{"compound": "hafnium selenide HfSe2", "space_group": "P2_1/c", "system": "(001) surface, 6.5 Å film", "method": "r2SCAN", "remark": "doubtful: it includes the strain energy of another functional's geometry", "surface energy γ [J/m^2]": 0.43}
{"compound": "tin sulfide SnS2", "space_group": "Fd-3m", "system": "(001) surface, 10.4 Å film", "method": "PBEsol", "surface energy γ [J/m^2]": 0.39}
{"compound": "magnesium cadmium zinc oxide MgCdZn4O6", "space_group": "Cm", "system": "(010) surface, 5.0 Å film", "method": "vdW-DF-cx", "remark": "doubtful: it includes the strain energy of another functional's geometry", "surface energy γ [J/m^2]": 1.30}
{"compound": "CuPt-ordered AlGaAs2", "system": "(11-20) surface, 10.2 Å film", "method": "WC", "remark": "doubtful: it includes the strain energy of another functional's geometry", "surface energy γ [J/m^2]": 0.77}
{"compound": "lead silicide Pb2Si", "space_group": "Imm2", "system": "(010) surface, 20.8 Å film", "method": "MS2", "remark": "doubtful: it includes the strain energy of another functional's geometry", "surface energy γ [J/m^2]": 0.03}
{"compound": "GeSe2", "space_group": "Fdd2", "system": "(010) surface, 22.1 Å film", "method": "PBE", "surface energy γ [J/m^2]": 0.18}
{"compound": "L12 Pt3Zn", "space_group": "Pm-3m", "system": "(111) surface, 11.2 Å film", "method": "r²SCAN+rVV10", "remark": "doubtful: it includes the strain energy of another functional's geometry", "surface energy γ [J/m^2]": 1.86}
{"compound": "TaWC", "space_group": "P3m1", "system": "(11-20) surface, 9.2 Å film", "method": "PBE", "remark": "doubtful: it includes the strain energy of another functional's geometry", "surface energy γ [J/m^2]": 3.61}
{"compound": "chalcopyrite CuGaSe2", "system": "(110) surface, 7.9 Å film", "method": "PBEsol", "surface energy γ [J/m^2]": 0.43}
{"compound": "WP", "space_group": "P-6m2", "system": "(11-20) surface, 8.0 Å film", "method": "PBEsol", "surface energy γ [J/m^2]": 2.66}
{"compound": "LaFe2AsN", "space_group": "Cmcm", "system": "(100) surface, 5.8 Å film", "method": "PET-OMat-S (machine-learned potential)", "surface energy γ [J/m^2]": 1.47}
{"compound": "vanadium chromium oxide VCr2O6", "space_group": "P4_2/mnm", "system": "(001) surface, 12.8 Å film", "method": "RPBE", "remark": "doubtful: it includes the strain energy of another functional's geometry", "surface energy γ [J/m^2]": 1.12}
{"compound": "titanium tantalum silicide TiTaSi4", "space_group": "Amm2", "system": "(010) surface, 5.3 Å film", "method": "LDA", "remark": "doubtful: it includes the strain energy of another functional's geometry", "surface energy γ [J/m^2]": 2.36}
{"compound": "L12 TiPt3", "space_group": "Pm-3m", "system": "(111) surface, 11.3 Å film", "method": "PBEsol", "surface energy γ [J/m^2]": 2.03}
{"compound": "NiAs-type NiBi", "space_group": "P6_3/mmc", "system": "(10-10) surface, 10.9 Å film", "method": "LDA", "surface energy γ [J/m^2]": 1.10}
{"compound": "scandium gallium aluminum nitride ScGaAlN3", "space_group": "Imm2", "system": "(010) surface, 4.4 Å film", "method": "optB88-vdW", "remark": "doubtful: it includes the strain energy of another functional's geometry", "surface energy γ [J/m^2]": 1.26}